{"compound": "Ba2LaTaO6", "space_group": "C2/m", "method": "r2SCAN", "static permittivity that screens a point charge": 38.1}